Ge9Si (space group R3m), -1% uniaxial strain along [11-20] | MACE-MPA-0 (machine-learned potential) | volume: 22.9 Å³ per atom
Se (space group Pm-3m) | PBE+D4+SOC | D(E) averaged from about 0.2 eV below to about 0.2 eV above EF: 0.479 states/eV per atom | Fermi velocity averaged over the Fermi surface: 15.78 10⁵ m/s
CdSiNSb (space group P3m1), +1.5% uniaxial strain along [1-100], other dimensions held | GGA-PBE | softest optical mode frequency at q = 0 (negative if unstable): 65.39 1/cm
SnGeSi (space group P-3m1), -2.25% uniaxial strain along [11-20] | GFN1-xTB (tight binding) | E_strained − E_unstrained: 3.208 meV per atom | uniaxial stress (tension positive): -1.713 GPa
HfZrSSe3 (space group P3m1), +1.5% biaxial strain in the (0001) plane | DFT-LDA | theoretical minimum direct energy gap: 0.829 eV
La2MnAl8 (space group P4/mmm) | GGA-PBE | volume: 20.4 Å³ per atom
Cd4Se3S (space group Pm-3m), +1% biaxial strain in the (001) plane | WC (remark: doubtful) | D(E) averaged from about 0.2 eV below to about 0.2 eV above EF: 0.156 states/eV per atom
WVS3Te (space group P3m1) | PBE+D3(BJ) | D(E) averaged from about 0.2 eV below to about 0.2 eV above EF: 0.415 states/eV per atom | spin polarisation of the electronic states near the Fermi level: -47.58 % | highest spin moment of any atom: 0.615 μB
Eu3Co6Ga2 (space group Im-3m) | PBE+U | cell parameter a: 9.084 Å
AuAgIn3 (space group C2) | GGA-PBEsol (remark: doubtful) | D(E) averaged from about 0.2 eV below to about 0.2 eV above EF: 0.368 states/eV per atom
Ga3AlO6 (space group Cm), +1.2% uniaxial strain along [100] | GGA-PBEsol | volume: 10.3 Å³ per atom
zincochromite (ZnCr2O4), +2.4% biaxial strain in the (001) plane, other dimensions held | optB86b-vdW+U (remark: not the ground state) | highest spin moment of any atom: 2.947 μB